Computed values

[DFT (LDA)] NbBr2I2 (Immm), S substituting for I (site 1 of 2), 1 in 16: net spin magnetisation per cell = 0.999 μ_B, highest spin moment of any atom = 0.286 μ_B
[DFT-HSE06] AuGeLa (P6̄m2): mean density of states in a window of roughly ±0.2 eV centred on EF = 0.458 states/eV per atom, ⟨vF⟩ = 3.636 10⁵ m/s